Simulation summary

Q: What does HSE give for the (110) surface of Co4Zn (space group I4/m) (11.8 Å film) (remark: doubtful: it includes the strain energy of another functional's geometry)?
A: The E$_{surf}$ is 1.83 J m-2.

Task: estimate the LDA result for InAl$_{2}$P$_{2}$As (100) (space group #119) (film 8.0 angstroms in thickness) (remark: doubtful: it includes the strain energy of another functional's geometry).
Answer: E$_{surf}$ 0.91 J m-2

Q: What does r2SCAN+SOC give for the (110) surface of Ti4NbRu5 (space group P4/mmm) (4.3 Å film) (remark: doubtful: it includes the strain energy of another functional's geometry)?
A: The E$_{surf}$ is 2.48 J m-2.

Task: estimate the r²SCAN result for the (11-20) facet of strontium copper arsenide SrCuAs (space group #194) (film 8.4 angstroms in thickness).
Answer: E$_{surf}$ 0.94 J m-2

Task: estimate the PET-OMat-S+D3(BJ) (machine-learned potential) result for the (001) facet of bismuth gallium oxide BiGaO$_{3}$ (space group #54) (film 14.9 angstroms in thickness).
Answer: E$_{surf}$ 1.44 J m-2

Task: estimate the GGA-PBEsol result for the (100) facet of rubidium sodium oxide RbNaO (space group #129) (film 6.1 angstroms in thickness).
Answer: E$_{surf}$ 0.40 J m-2

Q: What does GGA-PBEsol give for AgInSeTe (11-20) (space group #160) (film 4.4 angstroms in thickness)?
A: The E$_{surf}$ is 0.18 J m-2.

Q: What does LDA give for the (11-20) surface of MgCdSSe (space group P3m1) (10.4 Å film) (remark: doubtful: it includes the strain energy of another functional's geometry)?
A: The E$_{surf}$ is 0.50 J m-2.

Task: estimate the HSE result for the (10-10) facet of Ba$_{7}$Sr$_{4}$Ca intermetallic (space group #164) (film 11.7 angstroms in thickness) (remark: doubtful: it includes the strain energy of another functional's geometry).
Answer: E$_{surf}$ 0.37 J m-2

Q: What does PBEsol+D3(BJ) give for the (001) surface of AuSn3Sb (space group P21/c) (11.9 Å film) (remark: doubtful: it includes the strain energy of another functional's geometry)?
A: The E$_{surf}$ is 0.69 J m-2.

Task: estimate the r²SCAN result for the (10-10) surface of TaNiGa (space group P-62m) (5.4 Å film).
Answer: E$_{surf}$ 2.77 J m-2

Q: What does r2SCAN+SOC give for the (001) facet of platinum bismuth antimonide PtBiSb (space group #198) (film 13.2 angstroms in thickness) (remark: doubtful: it includes the strain energy of another functional's geometry)?
A: The E$_{surf}$ is 0.69 J m-2.

Task: estimate the GGA-PBEsol result for the (001) facet of lanthanum iridium boride LaIr$_{4}$B$_{4}$ (space group #86) (film 5.9 angstroms in thickness).
Answer: E$_{surf}$ 2.33 J m-2

Task: estimate the PET-MAD-S 1.6 (machine-learned potential) result for the (001) facet of zirconium selenide Zr$_{3}$Se$_{4}$ (space group #12) (film 11.8 angstroms in thickness).
Answer: E$_{surf}$ 1.32 J m-2

Task: estimate the GGA-PBEsol result for the (11-20) facet of Sr$_{3}$Bi$_{2}$ intermetallic (space group #164) (film 8.4 angstroms in thickness).
Answer: E$_{surf}$ 0.52 J m-2

Q: What does r2SCAN+SOC give for WMo$_{2}$Ge$_{4}$Si$_{2}$ (110) (space group #42) (film 8.0 angstroms in thickness) (remark: doubtful: it includes the strain energy of another functional's geometry)?
A: The E$_{surf}$ is 1.97 J m-2.

Q: What does HSE give for the (010) facet of cadmium zinc oxide Cd$_{5}$ZnO$_{6}$ (space group #12) (film 14.7 angstroms in thickness)?
A: The E$_{surf}$ is 1.23 J m-2.

Q: What does MACE-MPA-0 (machine-learned potential) give for the (11-20) surface of CrRh3 (space group P-6m2) (4.0 Å film)?
A: The E$_{surf}$ is 2.38 J m-2.

Task: estimate the r²SCAN result for the (100) facet of calcium manganese iridium germanide CaMnIrGe$_{2}$ (space group #119) (film 6.0 angstroms in thickness).
Answer: E$_{surf}$ 1.37 J m-2

Q: What does PET-OMat-S (machine-learned potential) give for the (100) surface of VGa3 (space group I4/mmm) (9.2 Å film)?
A: The E$_{surf}$ is 1.26 J m-2.

Q: What does r²SCAN give for the (11-20) facet of sodium fluoride NaF$_{3}$ (space group #166) (film 3.7 angstroms in thickness)?
A: The E$_{surf}$ is 0.25 J m-2.

Q: What does rev-vdW-DF2 give for the (11-20) facet of LaPt$_{4}$CuGa$_{2}$ intermetallic (space group #166) (film 10.6 angstroms in thickness) (remark: doubtful: it includes the strain energy of another functional's geometry)?
A: The E$_{surf}$ is 1.47 J m-2.

Task: estimate the r2SCAN+SOC result for the (100) facet of Ag$_{5}$Cu$_{4}$ intermetallic (space group #42) (film 7.8 angstroms in thickness) (remark: doubtful: it includes the strain energy of another functional's geometry).
Answer: E$_{surf}$ 1.20 J m-2

Q: What does LDA give for Ag$_{2}$GeS$_{2}$Se (110) (space group #36) (film 12.0 angstroms in thickness) (remark: doubtful: it includes the strain energy of another functional's geometry)?
A: The E$_{surf}$ is 0.38 J m-2.